Computed values

L12 cerium trialuminide was studied in r²SCAN, where its largest atomic moment equals 0.61 μB, its magnetisation equals 0.00 T, its size of the spin polarisation at Fermi level equals 0.00 % and its lead of parallel spins over the best other order equals -17 meV per magnetic atom. When CeAl3 (P63/mmc) is measured, the ordered moment is 0.3 μB (for Ce).